DFT results

We ran PBE+D3(BJ) on Sn4TeSSe6 (Cm) and found that its energy of mixing from Sn2SSe3 and Sn2TeSe3 in the C2/m structure is 9.512 meV/atom.